Simulation summary

According to MACE-MPA-0 (machine-learned potential), tetragonal Hf-Nb compound HfNb₉ [P4/mmm, tetragonal] has an elastic constant C11 of 206.9 GPa, an elastic constant C12 of 111.1 GPa, an elastic constant C13 of 123.6 GPa, an elastic constant C33 of 240.8 GPa and an elastic constant C44 of -17.26 GPa.
At the PET-MAD-S 1.6 (machine-learned potential) level, rhombohedral SnGe₃C₁₀ [R3m, rhombohedral] shows an elastic constant C11 of 447.3 GPa, an elastic constant C12 of 112.2 GPa, an elastic constant C13 of 21.17 GPa, an elastic constant C33 of 252.4 GPa and an elastic constant C44 of -23.21 GPa.
According to PET-OMAD-S (machine-learned potential), tetragonal cadmium silver bismuth antimonide (Cd₄Ag₄Bi₃Sb) [I4mm, tetragonal] has an elastic constant C11 of 79.42 GPa, an elastic constant C12 of 45.91 GPa, an elastic constant C13 of 54.56 GPa, an elastic constant C33 of 93.66 GPa and an elastic constant C44 of -5.82 GPa.
At the PET-OMat-S (machine-learned potential) level, tetragonal Zr-Nb-Mo compound Zr₄Nb₄Mo [I4/mmm, tetragonal] shows an elastic constant C11 of 159.0 GPa, an elastic constant C12 of 77.87 GPa, an elastic constant C13 of 82.08 GPa, an elastic constant C33 of 175.9 GPa and an elastic constant C44 of -2.04 GPa.
At the MACE-MPA-0 (machine-learned potential) level, trigonal osmium cobalt germanide (Os₂Co₃Ge) [P3̄m1, trigonal] shows an elastic constant C11 of 380.7 GPa, an elastic constant C12 of 217.3 GPa, an elastic constant C13 of 153.2 GPa, an elastic constant C33 of 442.9 GPa and an elastic constant C44 of 14.96 GPa.
At the PET-OMat-S (machine-learned potential) level, trigonal Cu-Ga-Sn compound Cu₂Ga₂Sn [P3̄m1, trigonal] (in the unit cell of Rh₂Ga₂Sn) shows an elastic constant C11 of 51.69 GPa, an elastic constant C12 of 94.62 GPa, an elastic constant C13 of 78.37 GPa, an elastic constant C33 of 79.71 GPa and an elastic constant C44 of 12.33 GPa.
At the MACE-MPA-0 (machine-learned potential) level, trigonal yttrium lutetium scandium oxide (Y₃LuSc₂O₉) [P3m1, trigonal] shows an elastic constant C11 of 243.1 GPa, an elastic constant C12 of 150.0 GPa, an elastic constant C13 of 107.2 GPa, an elastic constant C33 of 197.5 GPa and an elastic constant C44 of 81.04 GPa.
At the EAM (force field) level, rhombohedral Zr-W compound Zr₆W [R3̄, rhombohedral] shows an elastic constant C11 of 196.3 GPa, an elastic constant C12 of 94.16 GPa, an elastic constant C13 of 64.12 GPa, an elastic constant C33 of 242.7 GPa and an elastic constant C44 of 26.37 GPa.
According to PET-OMat-S (machine-learned potential), tetragonal lanthanum nickel aluminum silicide (La₂Ni₄Al₃Si) [P4̄m2, tetragonal] has an elastic constant C11 of 147.9 GPa, an elastic constant C12 of 55.90 GPa, an elastic constant C13 of 87.77 GPa, an elastic constant C33 of 115.1 GPa and an elastic constant C44 of -8.38 GPa.
At the PET-MAD-S 1.6+D3(BJ) (machine-learned potential) level, CaMgGe2P4 [I-4] shows an elastic constant C11 of 130.5 GPa, an elastic constant C12 of 50.63 GPa, an elastic constant C13 of 48.25 GPa, an elastic constant C33 of 41.45 GPa and an elastic constant C44 of 33.70 GPa.
According to PET-OMat-S (machine-learned potential), rhombohedral Ni-Ag compound NiAg₆ [R3̄m, rhombohedral] has an elastic constant C11 of 152.2 GPa, an elastic constant C12 of 82.53 GPa, an elastic constant C13 of 60.97 GPa, an elastic constant C33 of 171.4 GPa and an elastic constant C44 of 13.85 GPa.
At the MACE-MPA-0 (machine-learned potential) level, tetragonal Ti-Cu-Al compound Ti₅Cu₄Al [P4/mmm, tetragonal] (in the unit cell of Ti₅Ru₄Al) shows an elastic constant C11 of 118.0 GPa, an elastic constant C12 of 109.7 GPa, an elastic constant C13 of 118.1 GPa, an elastic constant C33 of 119.2 GPa and an elastic constant C44 of 80.09 GPa.
According to PET-MAD-S 1.6 (machine-learned potential), tetragonal Hf-Ti-Zn-Al compound HfTiZn₄Al₆ [I4̄2m, tetragonal] has an elastic constant C11 of 173.7 GPa, an elastic constant C12 of 25.91 GPa, an elastic constant C13 of 52.15 GPa, an elastic constant C33 of 202.5 GPa and an elastic constant C44 of -32.87 GPa.
According to MACE-MPA-0 (machine-learned potential), tetragonal Ti-Cr compound Ti₇Cr [I4/mmm, tetragonal] has an elastic constant C11 of 129.9 GPa, an elastic constant C12 of 94.77 GPa, an elastic constant C13 of 89.80 GPa, an elastic constant C33 of 117.0 GPa and an elastic constant C44 of -15.88 GPa.
At the PET-MAD-S 1.6 (machine-learned potential) level, RbAgC2N2 [R-3m] shows an elastic constant C11 of 10.49 GPa, an elastic constant C12 of 5.99 GPa, an elastic constant C13 of 13.27 GPa, an elastic constant C33 of 60.63 GPa and an elastic constant C44 of -0.66 GPa.
According to r2SCAN+D3(BJ), tetragonal iron fluoride (FeF₄) [I4̄2m, tetragonal] (remark: doubtful: the cell is unstable against strain in DFT) has an elastic constant C11 of 46.48 GPa, an elastic constant C12 of -2.06 GPa, an elastic constant C13 of 4.22 GPa, an elastic constant C33 of 40.57 GPa and an elastic constant C44 of 6.72 GPa.
According to PET-OMat-S (machine-learned potential), tetragonal chromium iron silicide (CrFe₅Si₂) [I4/mmm, tetragonal] (in the unit cell of CrFe₅Al₂) has an elastic constant C11 of 256.6 GPa, an elastic constant C12 of 24.25 GPa, an elastic constant C13 of 145.8 GPa, an elastic constant C33 of 145.3 GPa and an elastic constant C44 of 119.4 GPa.
At the MACE-MPA-0 (machine-learned potential) level, cubic V-Fe compound VFe₃ [Pm3̄m, cubic] shows an elastic constant C11 of 86.55 GPa, an elastic constant C12 of 103.8 GPa and an elastic constant C44 of 106.9 GPa.
According to WC, cubic hafnium tantalum fluoride (HfTaF₆) [Fm3̄m, cubic] (remark: doubtful: the cell is unstable against strain in DFT) has an elastic constant C11 of 305.7 GPa, an elastic constant C12 of 19.47 GPa and an elastic constant C44 of -8.27 GPa.
According to PET-OMAD-S (machine-learned potential), hexagonal Mg-Au-Bi compound MgAuBi [P6₃/mmc, hexagonal] has an elastic constant C11 of 53.87 GPa, an elastic constant C12 of 130.8 GPa, an elastic constant C13 of 47.33 GPa, an elastic constant C33 of 132.2 GPa and an elastic constant C44 of 5.86 GPa.
At the SevenNet-0 (machine-learned potential) level, CdRhH6 [R-3] (remark: doubtful: it relaxed to a cell whose proportions differ from the given one's by over 8%) shows an elastic constant C11 of 102.7 GPa, an elastic constant C12 of 64.88 GPa, an elastic constant C13 of 56.15 GPa, an elastic constant C33 of 128.2 GPa and an elastic constant C44 of 9.24 GPa.
At the PBEsol level, fcc Ta (remark: doubtful: the cell is unstable against strain in DFT) shows an elastic constant C11 of 102.3 GPa, an elastic constant C12 of 253.9 GPa and an elastic constant C44 of 51.98 GPa.
At the PET-OMAD-S (machine-learned potential) level, trigonal Au-In-Bi compound Au₅In₄Bi [P3m1, trigonal] shows an elastic constant C11 of 88.93 GPa, an elastic constant C12 of 87.23 GPa, an elastic constant C13 of 61.80 GPa, an elastic constant C33 of 93.94 GPa and an elastic constant C44 of 13.85 GPa.
According to MACE-MPA-0 (machine-learned potential), Na4SO5 [I4] (remark: doubtful: the cell is unstable against strain in DFT) has an elastic constant C11 of 31.31 GPa, an elastic constant C12 of 54.09 GPa, an elastic constant C13 of 29.33 GPa, an elastic constant C33 of 78.15 GPa and an elastic constant C44 of 39.54 GPa.
At the MACE-MPA-0 (machine-learned potential) level, tetragonal Pt₆SiSb [P4/mmm, tetragonal] shows an elastic constant C11 of 200.9 GPa, an elastic constant C12 of 249.3 GPa, an elastic constant C13 of 190.2 GPa, an elastic constant C33 of 265.8 GPa and an elastic constant C44 of 31.07 GPa.
At the MACE-MPA-0+D3(BJ) (machine-learned potential) level, tetragonal lutetium niobium oxide (LuNbO₄) [I4₁/amd, tetragonal] shows an elastic constant C11 of 244.8 GPa, an elastic constant C12 of 106.7 GPa, an elastic constant C13 of 84.23 GPa, an elastic constant C33 of 242.6 GPa and an elastic constant C44 of -50.72 GPa.
At the PET-OMat-S (machine-learned potential) level, tetragonal Co-Al compound CoAl₅ [P4/mmm, tetragonal] (in the unit cell of AgAl₅) shows an elastic constant C11 of 94.69 GPa, an elastic constant C12 of 42.74 GPa, an elastic constant C13 of 35.27 GPa, an elastic constant C33 of 73.76 GPa and an elastic constant C44 of -6.34 GPa.
At the PET-OMat-S (machine-learned potential) level, trigonal Au-Co-In compound Au₃CoIn₂ [P3m1, trigonal] shows an elastic constant C11 of 77.23 GPa, an elastic constant C12 of 79.76 GPa, an elastic constant C13 of 91.15 GPa, an elastic constant C33 of 149.3 GPa and an elastic constant C44 of 28.79 GPa.
At the r²SCAN level, CdS [P42/mnm] shows an elastic constant C11 of 52.68 GPa, an elastic constant C12 of 55.56 GPa, an elastic constant C13 of 51.00 GPa, an elastic constant C33 of 97.86 GPa and an elastic constant C44 of 13.16 GPa.
At the SevenNet-0 (machine-learned potential) level, rhombohedral Ag₃SO₃F₃ [R3, rhombohedral] (remark: doubtful: the cell is unstable against strain in DFT) shows an elastic constant C11 of 17.31 GPa, an elastic constant C12 of 29.46 GPa, an elastic constant C13 of 6.31 GPa, an elastic constant C33 of 19.82 GPa and an elastic constant C44 of 0.43 GPa.
At the PBEsol level, rhombohedral GaAsO₃ [R3m, rhombohedral] (remark: doubtful: the cell is unstable against strain in DFT) shows an elastic constant C11 of 218.8 GPa, an elastic constant C12 of 125.4 GPa, an elastic constant C13 of 33.27 GPa, an elastic constant C33 of 131.4 GPa and an elastic constant C44 of 8.79 GPa.
According to MACE-MPA-0 (machine-learned potential), rhombohedral SrPdP₂O₆ [R3, rhombohedral] (remark: doubtful: it relaxed to a cell whose proportions differ from the given one's by over 8%) has an elastic constant C11 of 60.67 GPa, an elastic constant C12 of 26.15 GPa, an elastic constant C13 of 7.71 GPa, an elastic constant C33 of 14.59 GPa and an elastic constant C44 of 0.26 GPa.